rev-vdW-DF2 gives CHCHCHCH* → CHCHCHC* + H* on the Si-terminated C54-TiSi2(111) surface a length of the breaking C-H bond in the transition state of 1.57 angstrom, a TS imaginary mode frequency with a frozen slab (absolute value) of 1282 cm-1, a q_Bader(ads) at the TS of -2.63 e and a ZPE difference between transition state and initial state of -0.23 eV.
rev-vdW-DF2 gives the reaction Ru(acac)* → Ru(CH3C(O)CHC(CH2)O)* + H* on Ru(0001) (acac: acetylacetonate) a length of the breaking C-H bond in the transition state of 1.39 angstrom, a TS imaginary mode frequency with a frozen slab (absolute value) of 683 cm-1, a q_Bader(ads) at the TS of -0.40 e and a ZPE difference between transition state and initial state of -0.17 eV.
rev-vdW-DF2 gives cyclo[C(CHCH2)CHCHCHCHCH](ads) + O(ads) → cyclo[C(CHCH)CHCHCHCHCH](ads) + OH(ads) on Mo(321) a length of the breaking C-H bond in the transition state of 1.57 angstrom, a hydrogen-oxygen distance in the activated complex (bond being formed) of 1.23 angstrom, a TS imaginary mode frequency with a frozen slab (absolute value) of 1507 cm-1, a q_Bader(ads) at the TS of -2.49 e and a ZPE difference between transition state and initial state of -0.15 eV.
rev-vdW-DF2 gives the reaction IrCp(CO)2* + O* → Ir(cyclo[CCHCHCHCH])(CO)2* + OH* on Ir(211) a length of the breaking C-H bond in the transition state of 1.59 angstrom, a hydrogen-oxygen distance in the activated complex (bond being formed) of 1.11 angstrom, a TS imaginary mode frequency with a frozen slab (absolute value) of 853 cm-1, a q_Bader(ads) at the TS of -0.88 e and a ZPE difference between transition state and initial state of -0.17 eV.